First-principles data

tungsten (110) surface with an ordered (2×1) oxygen adlayer in three-fold hollows at half-monolayer coverage, inhibitor layer of butanethiol (bound by BuSH → C4H9S* + ½ H2), supercell area 1.70 nm², surface density 0.6 molecules per nm²
functional: r²SCAN+rVV10
average sulfur–tungsten distance for the bonds that attach the adsorbate to the surface: 2.48 angstrom
average total Bader charge of the largest chemisorbed fragment of a molecule: -0.38 e
Δμz of the cell relative to the uninhibited surface, with z along the outward normal and positive meaning positive end outward: 0.52 e Å